Computed values

NaCr₃O₈ in C2/m / HSE06 / net moment: 0.00 μB/atom
La3Mg7Ga4 in C2/m / r2SCAN / net moment: 0.00 μB/atom
Hf4CN2 in C2/c / r2SCAN / net moment: 0.00 μB/atom
NaIrBi in P4/nmm / r2SCAN / net moment: 0.00 μB/atom
Zn₇Be₈ReS₁₆ in P1 / r2SCAN (remark: the magnetic order is undecided) / net moment: 0.03 μB/atom
GaSi3C3N in Pm / r2SCAN / net moment: 0.00 μB/atom
YBi₂O₄Cl in P4/mmm / r2SCAN / net moment: 0.00 μB/atom
La5Ga2Bi in I4/mcm / r²SCAN+rVV10 / net moment: 0.11 μB/atom
Sc₆GeS₄ in C2/m / r2SCAN / net moment: 0.00 μB/atom
AgGaTeSe in Cc / r²SCAN+rVV10 / net moment: 0.00 μB/atom
Ti₇Ta₈VC₁₆ in P-1 / r2SCAN (remark: the magnetic order is undecided) / net moment: 0.00 μB/atom
yttrium monochloride in R-3m / r²SCAN+rVV10 (remark: the magnetic order is undecided) / net moment: 0.42 μB/atom